DFT results

## Me-amd adsorbed on Co/Si-terminated CoSi(100), Me-amd: N,N'-dimethylacetamidinate
rev-vdW-DF2 results
remark: this method missed its lab check
formation energy relative to CH4(g), NH3(g) and H2(g): 2.40 eV

## Cu(cyclo[CCHCHCHCH])(P(CH3)3) adsorbed on Al-terminated θ-CuAl2(001)
r2SCAN+rVV10//rev-vdW-DF2 results
remark: the same calculation in rev-vdW-DF2 missed its lab check; some starts fell apart, so it may be short-lived
formation energy referenced to solid Cu and gas-phase CH4, PH3 and H2: 6.67 eV

## interstitial O in amorphous In-Zn oxide (In:Zn = 2:1), at a site where it rests at charge 0 as a peroxide ion, with O bonded to In at 2.11 Å, In at 2.23 Å, and O bonded to Zn at 1.97 Å, In at 2.20 Å, Fermi level at the conduction band minimum, against ½O2
DFT (r2SCAN) results
remark: a learned potential made the glass; not checked against measurements, and a related check on crystals missed; a single hole may be bound too weakly; one site in one model
formation energy at charge -1: 0.48 eV

## (CH3)3CN adsorbed on Si-terminated TaSi2(10-12)
optB88-vdW//rev-vdW-DF2 results
remark: the same calculation in rev-vdW-DF2 missed its lab check
formation energy relative to CH4(g), NH3(g) and H2(g): 1.44 eV

## CHOH on Ni-terminated δ-Ni2Si(100), axes b < a < c
r2SCAN+rVV10//rev-vdW-DF2 results
remark: the same calculation in rev-vdW-DF2 missed its lab check
formation energy relative to CH4(g), H2O(g) and H2(g): 1.73 eV

## Ir(CH2CHCH2)(CO)2(ads) on Ir(211)
rev-vdW-DF2 results
remark: this method missed its lab check
formation energy referenced to solid Ir and gas-phase CH4, H2O and H2: 2.99 eV

## N on O's site in amorphous Ga2O3, at an O site originally bonded to Ga at 1.85 Å, Ga at 1.85 Å, Ga at 1.96 Å, Fermi level at the conduction band minimum, against ½N2 and ½O2
HISS results
remark: a learned potential made the glass; not checked against measurements, and a related check on crystals missed; one site in one model
formation energy at charge +1: 7.31 eV
formation energy at charge -1: 3.61 eV

## MoH2Cp adsorbed on Mo(111)
r2SCAN+rVV10//rev-vdW-DF2 results
remark: the same calculation in rev-vdW-DF2 missed its lab check
formation energy relative to Mo(s), CH4(g) and H2(g): 2.74 eV